Calculated properties

compound	symmetry	case	experiment	functional	calculated width of the largest electronic gap close to E$_{F}$ [eV]	calculated energy gap between occupied and unoccupied states [eV]
Pb1 S1 Sn1 Te1	R3m	-	-	DFT-PBE	0.268	0.268
tetragonal SrWO$_{4}$	-	-	-	optB88-vdW	4.512	4.512
Li6 O4 Zn1	P4$_{2}$/nmc	-	-	HSE06@PBE	5.303	5.303
C1 Si1	P3m1	nitrogen replacing carbon (N$_\text{C}$) (site 2 of 5), 1 in 20	undoped C1 Si1 (6H, P63mc): band gap 3.0 eV (300 K)	TPSS	1.185	0.000